Sn2Pd3Ca2 (R3m) by r2SCAN → lattice parameter along the a axis 4.728 Å, unit-cell parameter c 23.16 Å
Ir2LaGeSi (I4mm) by r2SCAN → lattice parameter along the a axis 4.159 Å, unit-cell parameter c 10.51 Å
Nb4GaTe6Se2 (Imm2) by r2SCAN → lattice parameter along the a axis 7.834 Å, cell length b 7.976 Å, unit-cell parameter c 11.04 Å
ordered YSi1.5Ge1.5 (C2/m) by r2SCAN → lattice parameter along the a axis 21.06 Å, cell length b 3.926 Å, unit-cell parameter c 7.680 Å, crystal density 5.019 g/cm3, mean nearest-neighbour (NN) spacing 2.536 Å, cell angle beta (conventional cell) 90.03 °
Li5ReO6 (C2/m), Cd substituting for Li (site 1 of 3), 1 in 20 by r2SCAN → lattice parameter along the a axis 5.093 Å, cell length b 8.770 Å, unit-cell parameter c 5.052 Å, doped-site bond distance d_avg, averaged over the 6 nearest neighbours 2.235 Å, relative change in mean atomic volume 4.121 %
Pd2Pt3, (110)-oriented slab, ~8 Å thick ({100} of the parent cubic lattice) by PBEsol → lattice parameter along the a axis 3.900 Å, cell length b 19.46 Å, mean nearest-neighbour (NN) spacing 2.703 Å, geometric thickness (center to center of the outermost atoms) 5.881 Å
MoTa4S3Se7 (Cm), substitutional antimony impurity at the sulfur site (site 1 of 3), substitution level 1/9 by r2SCAN+D3(BJ) → lattice parameter along the a axis 5.869 Å, cell length b 3.386 Å, unit-cell parameter c 31.69 Å, doped-site bond distance d_avg, averaged over the 3 nearest neighbours 2.860 Å, relative change in mean atomic volume 0.441 %
CsAlTe3 (P21/c) by PBEsol → lattice parameter along the a axis 7.982 Å, cell length b 13.61 Å, unit-cell parameter c 7.181 Å
RuNiLa2O6 (P2_1/c), substitutional antimony impurity at the nickel site, substitution level 1/4 by r2SCAN → lattice parameter along the a axis 5.561 Å, cell length b 5.668 Å, unit-cell parameter c 9.701 Å, doped-site bond distance d_avg, averaged over the 6 nearest neighbours 1.983 Å, relative change in mean atomic volume 1.480 %
ZnAgPd2 (Fm-3m), substitutional platinum impurity at the palladium site, substitution level 1/16 by r2SCAN → lattice parameter along the a axis 6.220 Å, doped-site bond distance d_avg, averaged over the 8 nearest neighbours 2.695 Å, relative change in mean atomic volume 0.059 %
ScLaMg6 (P4/mmm) by r2SCAN → lattice parameter along the a axis 5.155 Å, unit-cell parameter c 7.388 Å
Pt3RuZr2Si4 (P-4m2), substitutional niobium impurity at the zirconium site, substitution level 1/8 by r2SCAN → lattice parameter along the a axis 3.890 Å, unit-cell parameter c 10.51 Å, doped-site bond distance d_avg, averaged over the 12 nearest neighbours 2.972 Å, relative change in mean atomic volume -0.470 %
chalcopyrite CuBSe2, substitutional bismuth impurity at the selenium site, 12.5% Bi-doped by r2SCAN → lattice parameter along the a axis 5.371 Å, unit-cell parameter c 9.828 Å, doped-site bond distance d_avg, averaged over the 2 nearest neighbours 2.334 Å, relative change in mean atomic volume 4.803 %
NbTaO5 (C2), substitutional fluorine impurity at the oxygen site (site 1 of 6), substitution level 1/30 by HSE06 → lattice parameter along the a axis 12.86 Å, cell length b 4.896 Å, unit-cell parameter c 5.554 Å, doped-site bond distance d_avg, averaged over the 3 nearest neighbours 2.213 Å, relative change in mean atomic volume 0.965 %
TiNi3Si4 (Pm) by r2SCAN → lattice parameter along the a axis 5.582 Å, cell length b 2.939 Å, unit-cell parameter c 6.258 Å
AlCdCu2Te4 (Fmm2) by r2SCAN → lattice parameter along the a axis 8.641 Å, cell length b 8.660 Å, unit-cell parameter c 12.21 Å, crystal density 5.647 g/cm3, mean nearest-neighbour (NN) spacing 2.614 Å, average bond length from Cd to its 4 closest atoms 2.812 Å
CuGe3As4 (Pmn2_1) by r2SCAN → lattice parameter along the a axis 8.233 Å, cell length b 6.736 Å, unit-cell parameter c 6.516 Å, crystal density 5.341 g/cm3, mean nearest-neighbour (NN) spacing 2.402 Å, smallest interatomic separation 2.355 Å
ordered W0.75Mo0.25Se0.25Te1.75 (P3m1), substitutional iodine impurity at the tellurium site (site 3 of 7), substitution level 1/21 by r2SCAN+rVV10 → lattice parameter along the a axis 3.513 Å, unit-cell parameter c 28.09 Å, doped-site bond distance d_avg, averaged over the 3 nearest neighbours 2.768 Å, relative change in mean atomic volume 0.028 %
BaGe7P12 (R-3), substitutional arsenic impurity at the phosphorus site (site 1 of 2), substitution level 1/24 by r2SCAN → lattice parameter along the a axis 12.76 Å, unit-cell parameter c 9.349 Å, doped-site bond distance d_avg, averaged over the 3 nearest neighbours 2.399 Å, relative change in mean atomic volume 0.496 %
Au7Pd2 (P-31m) by r2SCAN → lattice parameter along the a axis 5.007 Å, unit-cell parameter c 7.005 Å
HfNb3CN2 (C2), Si substituting for C, 1 in 5 by r2SCAN → lattice parameter along the a axis 6.372 Å, cell length b 8.905 Å, unit-cell parameter c 4.485 Å, doped-site bond distance d_avg, averaged over the 6 nearest neighbours 2.391 Å, relative change in mean atomic volume 3.216 %
ordered MgIn4.5Ga0.5 (P4/mmm) by r2SCAN → lattice parameter along the a axis 4.550 Å, unit-cell parameter c 14.05 Å
W2VNb (F-43m), substitutional lead impurity at the vanadium site, substitution level 1/8 by r2SCAN → lattice parameter along the a axis 6.349 Å, doped-site bond distance d_avg, averaged over the 8 nearest neighbours 2.830 Å, relative change in mean atomic volume 1.922 %
ordered GaP0.125As0.875 (I-42m), substitutional germanium impurity at the gallium site (next to 3 As and 1 P), substitution level 1/16 by r2SCAN → lattice parameter along the a axis 5.671 Å, unit-cell parameter c 22.54 Å, doped-site bond distance d_avg, averaged over the 4 nearest neighbours 2.487 Å, relative change in mean atomic volume 1.047 %
Al11PdLa (C2/m), substitutional cobalt impurity at the palladium site, substitution level 1/4 by r2SCAN → lattice parameter along the a axis 5.197 Å, cell length b 12.73 Å, unit-cell parameter c 7.194 Å, doped-site bond distance d_avg, averaged over the 10 nearest neighbours 2.614 Å, relative change in mean atomic volume -0.848 %
titanite-type CaGe2O5 (C2/c), substitutional zinc impurity at the germanium site (6-fold site), substitution level 1/8 by r2SCAN → lattice parameter along the a axis 6.575 Å, cell length b 8.842 Å, unit-cell parameter c 7.074 Å, doped-site bond distance d_avg, averaged over the 6 nearest neighbours 2.059 Å, relative change in mean atomic volume 2.934 %
Rb4Zn2PbSn (Amm2) by r2SCAN → lattice parameter along the a axis 6.746 Å, cell length b 11.45 Å, unit-cell parameter c 8.302 Å
Pd5RuGeSi2 (Amm2) by r2SCAN → lattice parameter along the a axis 3.705 Å, cell length b 11.17 Å, unit-cell parameter c 6.305 Å
YAcCs2S4 (P2/m) by r2SCAN → lattice parameter along the a axis 7.434 Å, cell length b 4.283 Å, unit-cell parameter c 8.464 Å
kotulskite (palladium monotelluride) (P6_3/mmc), substitutional tantalum impurity at the palladium site, substitution level 1/16 by r2SCAN → lattice parameter along the a axis 4.200 Å, unit-cell parameter c 5.742 Å, doped-site bond distance d_avg, averaged over the 8 nearest neighbours 2.831 Å, relative change in mean atomic volume 0.952 %
AlGa5As4Sb2 (Pmm2) by r2SCAN → lattice parameter along the a axis 4.126 Å, cell length b 4.127 Å, unit-cell parameter c 17.45 Å
InTi2 (I4/mmm), substitutional zinc impurity at the indium site, substitution level 1/9 by r2SCAN → lattice parameter along the a axis 3.290 Å, unit-cell parameter c 10.06 Å, doped-site bond distance d_avg, averaged over the 14 nearest neighbours 3.041 Å, relative change in mean atomic volume -1.198 %